Calculated properties

* structurally reorganized variant of NH₂- and NH-bearing amorphous Si₃N₄, one impact of a neutral 25 eV O atom, incident at 90° to the surface plane, undeflected path 1.12 Å from N and 0.41 Å from Si, respectively 4.2 and 5.2 Å beneath the highest host atom, depth positive below that atom, target temperature 0 K: r²SCAN molecular dynamics (remark: one trajectory, not a mean; a learned potential made the glass) kinetic energy (KE) of the substrate atoms at a simulation time of 22.2 fs 0.12 eV, kinetic energy (KE) of the substrate atoms at a simulation time of 25.7 fs 0.28 eV, kinetic energy (KE) of the substrate atoms at a simulation time of 31.1 fs 6.45 eV, kinetic energy (KE) of the substrate atoms at a simulation time of 37 fs 13.03 eV, kinetic energy (KE) of the substrate atoms at a simulation time of 65.2 fs 7.29 eV, kinetic energy (KE) of the substrate atoms at a simulation time of 123.9 fs 8.50 eV